Calculated properties

Sr5CaO6 (C2/m), (010) surface, 5.4 Å film | LDA (remark: doubtful: it includes the strain energy of another functional's geometry) | surface energy γ: 1.49 J m⁻²
Hf3Si(110) slab (I-4), d_slab = 7.6 Å | MS-PBEl (remark: doubtful: it includes the strain energy of another functional's geometry) | surface energy γ: 1.95 J m⁻²
Fe7Mn(100) slab (I4/mmm), d_slab = 3.9 Å | PBEsol+SOC (remark: doubtful) | surface energy γ: 3.00 J m⁻²
SrRhSn (P4/nmm), (100) surface, 6.7 Å film | r2SCAN+SOC (remark: doubtful: it includes the strain energy of another functional's geometry) | surface energy γ: 0.73 J m⁻²